First-principles data

When the La2YO3 (10-10) surface (space group P-3m1, trigonal) (12.1-Å-thick slab) is calculated with PBEsol, the density of states N(E) averaged over approximately EF ± 0.2 eV is 0.476 states/eV per atom.

We ran r²SCAN on the CaRhNiSi2 (100) surface (space group I-4m2, tetragonal) (7.9-Å-thick slab) and found that its calculated band-gap energy is 0.0 eV.

When AgSb3Te4 (space group I4/mmm) is calculated with BLYP (remark: doubtful: it includes the strain energy of another functional's geometry), the ΔEf is 0.1 eV atom⁻¹.

When Sn substituting for In in SrIn2P2 (space group R-3m) (1 in 14) is calculated with r²SCAN (remark: doubtful), the substitution energy E_sub is 1.3 eV.